We ran PBEsol on HSE06 geometries on a nearest-neighbor Mg_Hf–Nb_Hf pair in m-HfO2 (q = -2, S = 1/2, approximately C1 symmetry) and found that its N↑ − N↓ summed over all Hf atoms is 0.08 electrons, its N↑ − N↓ summed over all Mg atoms is 0.00 electrons, its N↑ − N↓ summed over all Nb atoms is 0.68 electrons and its N↑ − N↓ summed over all O atoms is 0.23 electrons.
We ran PBEsol on HSE06 geometries on W on Hf's site next to a vacancy of O in HfZrO4 (Pc) (polar orthorhombic phase, Hf and Zr in alternate (001) planes, charge -1, spin 1/2, on the O site with 1 Hf and 2 Zr at a mean 2.11 Å, about C1 symmetry) (remark: this charge is never the stable one; the ground state is unsure) and found that its N↑ − N↓ summed over all Hf atoms is 0.02 electrons, its N↑ − N↓ summed over all O atoms is 0.23 electrons, its N↑ − N↓ summed over all W atoms is 0.69 electrons and its N↑ − N↓ summed over all Zr atoms is 0.07 electrons.